Simulation summary

At the DFT-PBE level, Hg5STe4 [R3m] shows a mass density of 7.366 g/cm3, an avg. NN distance r_NN of 2.794 Å, a lattice parameter along the a axis of 4.621 Å, a lattice constant c of 56.52 Å and an average distance from the Hg site to its 4 nearest neighbors of 2.831 Å.
According to DFT-PBE, HfVO₄ [Cmmm] has a mass density of 7.134 g/cm3, an avg. NN distance r_NN of 1.971 Å, a lattice parameter along the a axis of 6.574 Å, a b-axis lattice constant of 6.658 Å, a lattice constant c of 3.121 Å and an average distance from the Hf site to its 6 nearest neighbors of 2.080 Å.
At the PBE+D3(BJ) level, GaS [P63mc] shows a mass density of 3.928 g/cm3, an avg. NN distance r_NN of 2.341 Å, a lattice parameter along the a axis of 3.591 Å, a lattice constant c of 30.82 Å and an average distance from the S site to its 3 nearest neighbors of 2.341 Å. Experiment gives GaS (hexagonal (lamellar), P63/mmc) a density of 3.86 g/cm³.
According to DFT-PBEsol, SnZnO2 [P3m1] has a mass density of 6.071 g/cm3, an avg. NN distance r_NN of 2.067 Å, a lattice parameter along the a axis of 3.298 Å, a lattice constant c of 18.82 Å and an average distance from the Sn site to its 4 nearest neighbors of 2.328 Å.
At the DFT-r2SCAN level, VGeSi [Fdd2] shows a mass density of 6.222 g/cm3, an avg. NN distance r_NN of 2.502 Å, a lattice parameter along the a axis of 4.637 Å, a b-axis lattice constant of 8.490 Å, a lattice constant c of 8.223 Å and an average distance from the V site to its 10 nearest neighbors of 2.636 Å.
According to DFT-PBEsol, K6Cl5I [Cmmm] has a mass density of 2.297 g/cm3, an avg. NN distance r_NN of 3.111 Å, a lattice parameter along the a axis of 6.401 Å, a b-axis lattice constant of 19.02 Å, a lattice constant c of 6.400 Å and an average distance from the K site to its 6 nearest neighbors of 3.191 Å.
At the DFT-PBE level, Mo2Al2CN3 [P3m1] shows a mass density of 6.382 g/cm3, an avg. NN distance r_NN of 2.121 Å, a lattice parameter along the a axis of 2.862 Å, a lattice constant c of 11.00 Å and an average distance from the Al site to its 6 nearest neighbors of 2.109 Å.
According to r2SCAN+rVV10, SnZnS2 [P-6m2] has a mass density of 3.783 g/cm3, an avg. NN distance r_NN of 2.414 Å, a lattice parameter along the a axis of 3.809 Å, a lattice constant c of 17.34 Å and an average distance from the S site to its 3 nearest neighbors of 2.414 Å.
At the DFT-PBEsol level, AgNiCuAl [P4mm] shows a mass density of 8.214 g/cm3, an avg. NN distance r_NN of 2.504 Å, a lattice parameter along the a axis of 2.904 Å, a lattice constant c of 6.162 Å and an average distance from the Ag site to its 14 nearest neighbors of 2.796 Å.
At the PBE+D3(BJ) level, PbHgSSe [P-6m2] shows a mass density of 6.787 g/cm3, an avg. NN distance r_NN of 2.741 Å, a lattice parameter along the a axis of 4.770 Å, a lattice constant c of 12.89 Å and an average distance from the Hg site to its 4 nearest neighbors of 2.751 Å.
At the DFT-PBEsol level, Fe₂GeS₄ (iron thiogermanate) [Fd-3m] (-0.8% (001) biaxial strain) shows a mass density of 4.702 g/cm3, an avg. NN distance r_NN of 2.257 Å, a minimum first-shell distance around S of 2.238 Å, a d_max from S to its first coordination shell of 2.374 Å and a strain component in the direction normal to (001) of 0.765 %.
According to DFT-r2SCAN, Mg4Ag3Au [Im-3m] (-1.5% biaxial strain in the (001) plane) (remark: doubtful: the k-mesh, or the interpolation on it, may be too coarse) has a mass density of 7.250 g/cm3, an avg. NN distance r_NN of 2.844 Å, a minimum first-shell distance around Mg of 2.844 Å, a d_max from Mg to its first coordination shell of 2.844 Å and a strain component in the direction normal to (001) of 2.186 %.